Q: What does LDA give for strontium- and fluorine-doped TiO2 anatase (1 Sr in place of titanium and 2 F in place of oxygen in 8 formula units) (lowest-energy configuration found, relaxed to zero stress, space group P-42m) (remark: not checked against measurements)?
A: The computed VBM–CBM gap is 2.04 eV.

Task: estimate the PBEsol (partly with r2SCAN force constants) + T-matrix and Boltzmann transport result for substitutional Er on the Sn site in tetragonal rutile SnO2 (defects of charge -1 at 1 × 10²⁰ cm⁻³, no scattering by free electrons or holes) (remark: the same calculation in r2SCAN missed its lab check on dopants that give free carriers; the defect's scattering is probably a little low).
Answer: mean defect scattering rate of 1.5 THz phonons 3.2 ns⁻¹, mean defect scattering rate of 2 THz phonons 86 ns⁻¹, mean defect scattering rate of 3 THz phonons 47 ns⁻¹, mean defect scattering rate of 4 THz phonons 39 ns⁻¹, mean defect scattering rate of 6 THz phonons 65 ns⁻¹ and mean defect scattering rate of 8 THz phonons 44 ns⁻¹

Q: What does rev-vdW-DF2 give for single-atom C adsorbate on the Mo(111) facet (remark: this method missed its lab check)?
A: The formation energy ΔE_f with respect to gaseous CH4 and H2 is 1.15 eV.

Task: estimate the PBEsol result for diffusion of the Si self-interstitial along the coincidence interface of tetragonal WSi2(110) with Si-terminated 3C-SiC(111) (matched at 4:9 surface cells, rotated by 0.2°, SiC strained by -1.7% and -2.5%) (remark: the same calculation in r2SCAN missed its lab check; an idealized interface).
Answer: [-111] migration barrier 1.02 eV, in-plane migration barrier perpendicular to [-111] 1.02 eV, migration barrier along the easiest direction, referenced to bulk 0.58 eV and migration barrier in the easiest direction minus the bulk's, plus the segregation energy -3.32 eV

Q: What does harmonic transition-state theory on RPBE//rev-vdW-DF2 give for SiFI3* → SiI3* + F* on C49 TiSi2(021) (Si-terminated, a < c < b setting) (remark: the surface itself rearranges; an adsorbate has partly split; the path may rise further; only an estimate, as no saddle converged)?
A: The log10 of the site-normalized backward rate constant in s⁻¹ at unit coverages, 300 °C is 8.2.

Q: What does r2SCAN+rVV10 with HSE06 band edges give for Ti on Ge's site in cristobalite-like GeSe2 [I-42d] (remark: a further charge may be stable; this method missed its lab check)?
A: The highest stable charge state is 0.00 e and the lowest value of q among the stable charge states is -2 e.

Q: What does r2SCAN-D4//ωB97X-D3(BJ) give for gaseous CFClI2 (name: chlorofluorodiiodomethane) (remark: not checked against measurements)?
A: The adiabatic IP (cation undergoes rearrangement) is 9.10 eV, the electron affinity (vertical) is 1.14 eV, the AEA is 2.06 eV and the first VDE of the corresponding monoanion is 2.73 eV.

Q: What does B2GP-PLYP-D3(BJ)//ωB97X-D3(BJ) give for the gas-phase dissociative ionization e⁻ + Pd(CO) → Pd + CO⁺ + 2 e⁻ (remark: not checked against measurements)?
A: The thermodynamic threshold (T = 0 K) is 16.00 eV.

Q: What does r2SCAN give for substitutional P on the Al site at the Σ3 (112)[1-10] symmetric tilt grain boundary of CsCl-type RhAl (replacing aluminum 1.3 Å from the grain-boundary plane, one solute atom for every 0.87 nm²) (remark: not checked against measurements)?
A: The bulk-to-segregation-site energy difference for the solute, substitutional in bulk RhAl as reference (negative = exothermic segregation) is -0.95 eV.

Q: What does r2SCAN+rVV10 give for the etch step *Ga + *OH + HF(g) + H2O(g) → *Ga-F + H2O(g) + H2O(g) (HF turning OH into H2O, with H2O as the proton's relay, with its F going to Ga) on amorphous InGaZnO4 with an OH coverage of 6.9 nm⁻² (1.16 nm² slab cell) (remark: one patch of a glass that a learned potential made; the surface is metastable, as it has a lower form)?
A: The Ga-F distance in the product between the atoms that were meant to bond is 3.71 Å.

Q: What does r2SCAN+rVV10//PBE0-D3(BJ) give for the gas-phase reaction cyclo[C(CH2CH3)CH2CH2CH2CH] → cyclo[C(CH2CH3)CHCH2CHCH] + H2 (remark: the same calculation in ωB97M-V missed its lab check on main-group barriers)?
A: The ΔH‡(298 K), single step is 222.4 kJ/mol.

Q: What does r2SCAN+rVV10 give for a 5-layer stack of WSe2 in AbA BaB CbC BcB CbC stacking (sites lettered from the bottom, anions in capitals) (remark: not checked against measurements)?
A: The atom-averaged electrostatic potential of layer 2 minus that of layer 1 (counting from the bottom) is 7.9 mV, the areal density of electrons transferred upward from layer 1 to layer 2 is -0.08 ×10¹² cm⁻², the atom-averaged electrostatic potential of layer 3 minus that of layer 2 (counting from the bottom) is 47.5 mV, the areal density of electrons transferred upward from layer 2 to layer 3 is -1.44 ×10¹² cm⁻², the atom-averaged electrostatic potential of layer 4 minus that of layer 3 (counting from the bottom) is 0.2 mV and the areal density of electrons transferred upward from layer 3 to layer 4 is 0.02 ×10¹² cm⁻².

Task: estimate the scalar-relativistic r2SCAN result for a pair of neutral Rb and Te atoms in vacuum (interaction energy as a fraction of the bare internuclear repulsion, lowest state identified) (remark: not checked against measurements).
Answer: ratio of the interatomic potential to the unscreened nuclear Coulomb repulsion at 0.3 Å 0.122, ratio of the interatomic potential to the unscreened nuclear Coulomb repulsion at 0.35 Å 0.0973, ratio of the interatomic potential to the unscreened nuclear Coulomb repulsion at 0.4 Å 0.0770, ratio of the interatomic potential to the unscreened nuclear Coulomb repulsion at 0.45 Å 0.0615, ratio of the interatomic potential to the unscreened nuclear Coulomb repulsion at 0.5 Å 0.0502 and ratio of the interatomic potential to the unscreened nuclear Coulomb repulsion at 0.6 Å 0.0350

Task: estimate the r2SCAN result for interstitial O near the interface of amorphous Al2O3 on amorphous InGaZn4O7 (7.0 Å into the amorphous InGaZn4O7 from interface 2, bonded to 1 In + 3 Zn at charge +2, bonded to 1 Ga + 2 In + 1 Zn at charge -2, Fermi level at the VBM of amorphous InGaZn4O7, against O2 molecules) (remark: one site in one model; the defect moves or rebonds away from this site; not checked against measurements).
Answer: formation energy of the +1 charge state 0.55 eV, formation energy of the 0 charge state 0.67 eV and formation energy of the -1 charge state 1.40 eV

Task: estimate the B2GP-PLYP-D3(BJ)//ωB97X-D3(BJ) result for the formation of the CFCl⁺/I⁻ ion pair in electron collisions with free CFClI molecules (remark: not checked against measurements).
Answer: thermodynamic threshold (T = 0 K) 8.38 eV

Q: What does DD-PBE0 on HSE06 geometries give for interstitial O next to interstitial O in β-Si3N4 [P63/m] (charge -1, spin 1/2, about C1 symmetry)?
A: The net unpaired spin on all nitrogen atoms combined is 0.88 electrons, the net unpaired spin on all oxygen atoms combined is 0.08 electrons and the net unpaired spin on all silicon atoms combined is 0.04 electrons.

Q: What does r2SCAN give for the Ti–Ti solute pair (both atoms on Ru lattice sites) in Ru [P6_3/mmc, hexagonal] (96-site cell, d_pair = 2.83 Å, site-to-site distance 2.71 Å, 4 host neighbors in common)?
A: The excess relaxation volume of the pair over the two separated defects combined is 0.3 Å³, the maximum host-atom displacement is 0.04 angstrom, the q_Bader(Ti) is 1.39 e, the minimum Ti-Ru distance is 2.63 angstrom and the distance of the titanium atom from its nominal lattice position is 0.06 angstrom.

Q: What does ωB97M-V//r2SCAN+rVV10 give for pyridine adsorbed on AlN(0001) surface terminated by NH2 on three quarters of the top Al and by NH3 on the remaining quarter (in-plane cell area 1.00 nm²) (remark: not checked against measurements; the polar slab has an unscreened field)?
A: The E_ads of the molecule (negative = bound) is -0.60 eV.

Task: estimate the r2SCAN+rVV10 result for a free-standing (110) film of 6 cation layers cut from tetragonal (P42/nmc) Hf0.5Zr0.5O2 (indexed on a 3.6 × 3.6 × 5.2 Å cell, Hf and Zr in alternate planes, at -3% biaxial strain, bare) (remark: not checked against measurements; it may have no barrier to the lower form; only metastable; the k-mesh can miss a band edge).
Answer: ionization energy averaged over both surfaces 7.85 eV, electron affinity averaged over both surfaces 3.74 eV and computed VBM–CBM gap (counting any surface states) 4.11 eV

Task: estimate the r2SCAN+rVV10 result for an N atom (in C8H25N4Sn; bonded to 2 C and Sn; accepting an H bond from O) of reacted Sn(NMe2)4 (turned into C8H25N4Sn (with H from the slab, on O)) on amorphous SiO2 with 4.1 OH groups/nm² (adsorbed at an areal density of 0.69/nm²) (remark: one small patch, and a learned potential made the glass; the surface is metastable, as it has a lower form; other products may be lower).
Answer: N-C bond distance 1.47 angstrom, N-Sn bond distance 2.09 angstrom, acceptor···H separation in the H bond accepted from O–H 1.47 angstrom and z coordinate relative to the highest non-hydrogen atom of the slab without adsorbate 0.5 angstrom

Q: What does RPBE//rev-vdW-DF2 give for the reaction AlCl3I* → AlCl3* + I* on Al-terminated Al3Ta(110) (remark: this method puts whole depositions too far uphill)?
A: The reaction energy for separately adsorbed reactants and products is -0.82 eV.

Task: estimate the CCSD(T)//ωB97X-D3(BJ) result for the gas-phase dissociative ionization e⁻ + SiCl(OMe) → Si(OMe) + Cl⁺ + 2 e⁻ (remark: not checked against measurements).
Answer: thermodynamic threshold (T = 0 K) 17.52 eV

Task: estimate the r2SCAN with HSE06 band edges result for Ru on Hf's site in monoclinic HfO2 [P21/c] (remark: less sure for a partly filled d or f shell; the host's gap may be too narrow).
Answer: double acceptor level (-/2-) above E_v 3.99 eV, double acceptor level (-/2-) below E_c 1.69 eV, transition level (2-/4-) above E_v 5.02 eV and transition level (2-/4-) below E_c 0.66 eV

Q: What does RPBE//r2SCAN+rVV10 give for the etch step (*Ge)(*GeH)(*Si)Si(OH) + H2O(g) + H2O(g) → (*GeH)(*Si)Si(OH)2 + *GeH + H2O(g) (H2O breaking the Si-Ge back bond, with a second H2O as the proton's relay) on Si0.5Ge0.5(100) with each Si–Ge dimer capped by OH at Si and H at Ge, alternating sides along the row (reacting Si initially bonded to O (1.66 Å), Si (2.36 Å), Ge (2.39 Å) and Ge (2.47 Å), breaking the 2.39 Å bond, cell area 1.22 nm²) (remark: not checked against measurements; one random arrangement of the alloy)?
A: The energy change on co-adsorbing the two unreacted molecules (negative means bound) is -0.59 eV, the energy of the separated products relative to the separated reactants is 0.30 eV, the reaction energy ΔE at the most favourable site found (isolated reactants to isolated products) is 0.23 eV, the ΔE_rxn from isolated reactants to adsorbed products (before desorption) is 0.04 eV and the desorption energy E_des of the volatile product is 0.26 eV.

Task: estimate the ωB97M-V//ωB97X-D3(BJ) result for gaseous MoHF4.
Answer: GS spin multiplicity 2

Task: estimate the PBEsol on HSE06 geometries result for the Al–Cr complex (Al_Si–Cr_i) in Si-I (charge +1, spin 2, about Cs symmetry, nucleus: Si with 4 Si at 2.33 to 2.41 Å and 1 Cr at 2.55 Å, 2.55 Å from the atom with the most spin).
Answer: spin density integrated over the atom's Voronoi cell 0.084 electrons

Q: What does PW6B95-D3(BJ)//ωB97X-D3(BJ) give for the gas-phase oxidative addition MoCl4 + N2H4 → Mo(NH2)2Cl4 (remark: the same calculation in ωB97M-V missed its lab check on activation energies; DFT didn't confirm the whole path; spin-contaminated)?
A: The H(TS) − ΣH(isolated starting reactants) at 298 K for step 1 of 2 on the singlet path is -36.7 kJ/mol.

Task: estimate the PBE0-D3(BJ)//ωB97X-D3(BJ) result for the gas-phase dissociative ionization e⁻ + SiCl4(PMe3) → SiCl3(PMe3) + Cl⁺ + 2 e⁻ (remark: not checked against measurements).
Answer: thermodynamic threshold (T = 0 K) 17.05 eV

Q: What does PBEsol + non-self-consistent spin-orbit coupling on rescaled r2SCAN geometries give for a freestanding 1.19 nm thick membrane with (101) surface orientation, made of WSi2 [I4/mmm, tetragonal] (slab of 12 atomic layers cleaved to leave Si 0.99 Å above the underlying W plane on each face)?
A: The density of states at the Fermi level is 0.463 states/(eV atom).

Q: What does harmonic transition-state theory on RPBE//rev-vdW-DF2 give for the reaction cyclo[CH2CH2CH2CH2CH2CH2]* → cyclo[CH2CH2CH2CH2CH2CH]* + H* on Ru/Si-terminated CsCl-type RuSi(110) (remark: the reactant is unbound in this method, so this means little)?
A: The decadic logarithm of the forward rate coefficient in s⁻¹ at 200 °C is -0.4, the decadic logarithm of the forward rate coefficient in s⁻¹ at 300 °C is 1.8 and the decadic logarithm of the forward rate coefficient in s⁻¹ at 400 °C is 3.4.

Task: estimate the harmonic transition-state theory on rev-vdW-DF2 result for the step AlF(ad) + H(ad) → Al(ad) + HF(ad) on the Al termination of Al3Ti(110) (remark: this method missed its lab check on barriers; a lower path, on which other bonds change too, may exist).
Answer: log10 of the forward rate constant in s⁻¹ at 200 °C, per site at unit coverages -8.5, log10 of the forward rate constant in s⁻¹ at 300 °C, per site at unit coverages -4.7, log10 of the forward rate constant in s⁻¹ at 400 °C, per site at unit coverages -2.1 and log10 of the site-normalized backward rate constant in s⁻¹ at unit coverages, 300 °C 9.2

Q: What does scalar-relativistic r2SCAN give for an isolated pair of neutral O and Rb atoms (lowest electronic state found)?
A: The HOMO eigenvalue at an interatomic distance of 1 Å is -2.39 eV, the HOMO eigenvalue at an interatomic distance of 1.1 Å is -2.38 eV, the HOMO eigenvalue at an interatomic distance of 1.2 Å is -2.47 eV, the HOMO eigenvalue at an interatomic distance of 1.3 Å is -2.74 eV, the HOMO eigenvalue at an interatomic distance of 1.4 Å is -3.18 eV and the HOMO eigenvalue at an interatomic distance of 1.5 Å is -3.72 eV.